| compound | space group | method | remark | result |
|---|---|---|---|---|
| La2Ir2Al intermetallic | Immm | r2SCAN | - | formation energy -0.84 eV/atom |
| Ba2SrPd2 | P4/mbm | r2SCAN | - | nearest neighbours (Pd–Pd) 2.93 Å; nearest neighbours (Sr–Pd) 3.34 Å; nearest neighbours (Ba–Pd) 3.36 Å |
| NbVCoPt | Pmmm | r2SCAN | - | interband ε2 (3 eV) 23; interband ε2 (5 eV) 9.5 |
| MgAg2Al intermetallic | Fm-3m | r2SCAN | - | mean Bader charge (Mg) 1.61 e; mean Bader charge (Ag) -1.19 e; mean Bader charge (Al) 0.77 e |
| Ti8GeSi7 | P-1 | r2SCAN | - | field gradient Vzz (Ge) -3.92 ×10²¹ V/m²; field gradient's asymmetry (Ge) 0.62; quadrupole coupling size (Ge) 18.6 MHz; highest NQR line (Ge) 3.00 MHz |
| calcium copper zinc phosphide (Ca2CuZn2P3) | P6_3/mmc | r2SCAN | - | field gradient Vzz (Ca) -0.32 ×10²¹ V/m²; field gradient's asymmetry (Ca) 0.00; quadrupole coupling size (Ca) 0.318 MHz; highest NQR line (Ca) 0.068 MHz; field gradient Vzz (Cu) 11.1 ×10²¹ V/m²; field gradient's asymmetry (Cu) 0.00 |
| Ca3NiAl3Sn2 intermetallic | P-62m | r2SCAN | - | field gradient Vzz (Sn) -23.3 ×10²¹ V/m²; field gradient's asymmetry (Sn) 0.00 |
| Tutton's salt Tl2Fe(SO4)2·6H2O | - | r²SCAN+U | - | energy above hull 0.0 meV/atom; density 3.72 g/cm³; formation energy with spin-orbit coupling -1.283 eV/atom |
| barium lanthanum silicide (Ba2La3Si7) | P-62m | r2SCAN | - | quadrupole coupling size (La) 10.0 MHz; highest NQR line (La) 2.11 MHz |
| lithium manganese plutonium oxide (LiMnPuO6) | P-31c | HSE06 | - | calculated band gap 2.55 eV |
| Y4Pd3Ge | Pmm2 | r2SCAN | - | formation energy -0.93 eV/atom |
| In5GaSn2 intermetallic | Pbam | r2SCAN | - | plasma frequency 7.51 eV; rms Fermi velocity 11.1 ×10⁵ m/s; resistivity times mean free path 10.3 ×10⁻¹⁶ Ω m²; lowest plasma frequency 7.00 eV; highest plasma frequency 8.20 eV; resistivity times mean free path along best axis 8.62 ×10⁻¹⁶ Ω m² |
| copper cobalt iridium oxide (CuCoIrO6) | P31c | r²SCAN+U | - | hole mass (in the ab plane) 6.8 m_e; hole mass (along c) 4.9 m_e |
| LiPtGa2 intermetallic | Fm-3m | r2SCAN | metallic, and in good metals electrons carry most of the heat | electronic thermal conductivity by Wiedemann Franz at 300 K 68 W/(m K); bulk over shear modulus 3.59; longitudinal sound speed 4.08 km/s; transverse sound speed 1.84 km/s; mean sound speed 2.07 km/s; Debye temperature 255 K; minimum lattice thermal conductivity 0.74 W/(m K) |
| Cs2LiScAs2 | Ibam | r²SCAN+rVV10 | - | nearest neighbours (Sc–As) 2.66 Å; nearest neighbours (Li–As) 2.81 Å; nearest neighbours (Cs–As) 3.61 Å |
| TiPd6Au2 | C2/m | r2SCAN | - | formation energy -0.35 eV/atom |
| strontium vanadium fluoride (SrVF7) | P2_1/m | HSE06 | - | calculated band gap 4.23 eV |
| C14H28N4O18S2V2 | P-1 | r²SCAN+rVV10 | - | calculated least direct gap 1.97 eV |
| C8H9BrN2O4 | P-1 | HSE06 | - | calculated band gap 3.06 eV |
| barium cobalt ruthenium oxide (Ba3CoRu2O9) | Cmcm | r²SCAN+U | - | mean Bader basin volume (Ba) 21.8 Å³; mean Bader basin volume (Co) 8.7 Å³; mean Bader basin volume (Ru) 9.7 Å³; mean Bader basin volume (O) 12.3 Å³ |
| strontium antimonide (Sr4Sb3) | I-43d | r²SCAN+rVV10 | - | electrons per atom (filled shells, Sb 5s) 1.8; band centre from the Fermi level (filled shells, Sb 5s) -7.94 eV; electrons per atom (filled shells, Sb 5p) 4.8; band centre from the Fermi level (filled shells, Sb 5p) -1.00 eV |
| ScAg4 intermetallic | I4/m | r2SCAN | - | unscreened plasma energy of free electrons 4.42 eV; lowest plasmon 9.20 eV; plasmonic quality −ε1/ε2 at 633 nm 0.25; sunlight absorbed by an opaque piece 42 %; daylight through a 10 nm film 24 %; width of hyperbolic range 0.00 eV |
| cerium rhodium hydride (Ce2Rh6H) | Fm-3m | r2SCAN | - | nearest neighbours (Rh–H) 2.04 Å; nearest neighbours (Ce–Rh) 2.87 Å |
| TiP2H8Br6 | P-3m1 | r²SCAN+rVV10 shifted to the HSE06 gap | - | refractive index at 589 nm (across c) 2.25; refractive index at 589 nm (along c) 2.23 |